platinum germanide (PtGe$_2$) [No. 58] | r2SCAN with the RPA's correction | mean energy of a vacancy set including the random-phase approximation correction: 2.00 eV
intermetallic Mn$_2$Al [No. 139] | r2SCAN with the RPA's correction | mean energy of a vacancy set including the random-phase approximation correction: 1.78 eV
intermetallic Fe$_2$Pt [No. 139] | r2SCAN with the RPA's correction | mean energy of a vacancy set including the random-phase approximation correction: 1.04 eV
CaAl5 [P6/mmm] | r2SCAN with the RPA's correction | mean energy of a vacancy set including the random-phase approximation correction: 0.49 eV
Pd3Cd [I4/mmm] | r2SCAN with the RPA's correction | mean energy of a vacancy set including the random-phase approximation correction: 1.43 eV
fcc Ir | r2SCAN with the RPA's correction | mean energy of a vacancy set including the random-phase approximation correction: 1.92 eV
B2 ScRh [No. 221] | r2SCAN with the RPA's correction | mean energy of a vacancy set including the random-phase approximation correction: 2.11 eV
intermetallic NiPtAl$_2$ [No. 123] | r2SCAN with the RPA's correction | mean energy of a vacancy set including the random-phase approximation correction: 0.70 eV
intermetallic CaPt$_5$ [No. 191] | r2SCAN with the RPA's correction | mean energy of a vacancy set including the random-phase approximation correction: 1.41 eV
CoSn-type PtTl | r2SCAN with the RPA's correction | mean energy of a vacancy set including the random-phase approximation correction: 0.95 eV
intermetallic Ti$_5$Fe$_3$ [No. 229] | r2SCAN with the RPA's correction | mean energy of a vacancy set including the random-phase approximation correction: 1.64 eV
L12 Pt$_3$Cd | r2SCAN with the RPA's correction | mean energy of a vacancy set including the random-phase approximation correction: 1.29 eV